Computed values

Within LDA, hexagonal ordered Si$_{0.5}$Ge$_{0.5}$ (space group P-6m2) ((0001)-plane biaxial strain: +2.4%) is found to have an E$_{strain}$ of 15.18 meV atom⁻¹ and a mean biaxial stress (tension positive) of 4.702 GPa.
tetragonal AlB$_{2}$N$_{2}$P (space group I-4m2) ((001)-plane biaxial strain: +1.2%) was studied in PET-MAD-S 1.6 (machine-learned potential), where its E$_{strain}$ equals 3.085 meV atom⁻¹ and its mean biaxial stress (tension positive) equals 4.322 GPa.
Within LDA, rhombohedral ordered Mg$_{0.5}$Zn$_{0.5}$O (space group R-3m) (uniaxial strain ∥ [1-100]: -1.6%) is found to have an E$_{strain}$ of 2.191 meV atom⁻¹ and an axial stress under uniaxial loading (tensile positive) of -4.787 GPa.
tetragonal ordered In$_{0.5}$Al$_{0.5}$Sb (space group P-4m2) ((001)-plane biaxial strain: -0.75%) was studied in PBEsol, where its E$_{strain}$ equals 0.788 meV atom⁻¹ and its mean biaxial stress (tension positive) equals -0.529 GPa.
tetragonal ordered Sc$_{0.75}$Al$_{0.25}$N (space group I4/mmm) (+1% (001) biaxial strain, out-of-plane dimension fixed) was studied in MACE-MPA-0 (machine-learned potential), where its E$_{strain}$ equals 3.241 meV atom⁻¹ and its mean biaxial stress (tension positive) equals 4.671 GPa.
Within PBEsol, cubic perovskite cesium cadmium fluoride (space group Pm-3m, No. 221) (-1% biaxial strain in the (001) plane) is found to have an E$_{strain}$ of 1.463 meV atom⁻¹ and a mean biaxial stress (tension positive) of -1.296 GPa.
Within GFN1-xTB (tight binding), β-Sn ((001)-plane biaxial strain: +2.4%) is found to have an E$_{strain}$ of 20.59 meV atom⁻¹ and a mean biaxial stress (tension positive) of 5.897 GPa.
wurtzite GaN (space group P63mc) (+0.8% biaxial strain in the (11-20) plane) was studied in Stillinger-Weber (force field), where its E$_{strain}$ equals 1.767 meV atom⁻¹ and its mean biaxial stress (tension positive) equals 3.053 GPa.
Within PBEsol, BeZnS2 (space group R3m) (+0.5% uniaxial strain along [0001]) is found to have an E$_{strain}$ of 0.176 meV atom⁻¹ and an axial stress under uniaxial loading (tensile positive) of 0.782 GPa.
Within PET-MAD-S 1.6 (machine-learned potential), delta-TiH2 (space group Fm-3m) (+1% biaxial strain in the (001) plane) is found to have an E$_{strain}$ of 0.385 meV atom⁻¹ and a mean biaxial stress (tension positive) of 0.773 GPa.
α-GeTe (space group R3m) (+2.4% (0001) biaxial strain, out-of-plane dimension fixed) was studied in PBE, where its E$_{strain}$ equals 9.409 meV atom⁻¹ and its mean biaxial stress (tension positive) equals 2.292 GPa.
cubic BAs (space group F-43m) (uniaxial strain ∥ [111]: +1.2%) was studied in LDA, where its E$_{strain}$ equals 1.987 meV atom⁻¹ and its axial stress under uniaxial loading (tensile positive) equals 4.019 GPa.
Within GFN1-xTB (tight binding), CuAu-ordered GaP$_{0.5}$As$_{0.5}$ ((001)-plane biaxial strain: -3%) is found to have an E$_{strain}$ of 14.09 meV atom⁻¹ and a mean biaxial stress (tension positive) of -3.317 GPa.
Within MACE-MPA-0 (machine-learned potential), half-Heusler HfPtGe ((110)-plane biaxial strain: -1%) is found to have an E$_{strain}$ of 3.176 meV atom⁻¹ and a mean biaxial stress (tension positive) of -2.659 GPa.
Within MACE-MPA-0 (machine-learned potential), rhombohedral TiSiC$_{2}$ (space group R3m) ((0001)-plane biaxial strain: +1.5%) is found to have an E$_{strain}$ of 5.994 meV atom⁻¹ and a mean biaxial stress (tension positive) of 5.245 GPa.
Within rigid-ion Morse (force field), rutile SnO$_{2}$ (space group P4$_{2}$/mnm) ((001)-plane biaxial strain: -2%) is found to have an E$_{strain}$ of 12.59 meV atom⁻¹ and a mean biaxial stress (tension positive) of -8.675 GPa.